{"formula": "Cd2 S1 Se1", "sg": "I41/amd", "case": "(110) slab, 3.9 Å film", "xc": "DFT (PBEsol)", "ionization energy [eV]": 5.29}
{"formula": "Pt2 S3 Se1", "sg": "Cm", "case": "2D sheet, 1 layer", "xc": "r²SCAN+D3(BJ)+SOC", "remark": "doubtful", "ionization energy [eV]": 6.50}
{"formula": "Pb4S3Se", "sg": "P21/m", "case": "(001) surface, 11.9 Å film", "xc": "MS0", "ionization energy [eV]": 4.52}
{"formula": "S4 Sn1 Te1", "case": "2D sheet", "xc": "DFT-LDA", "ionization energy [eV]": 6.19}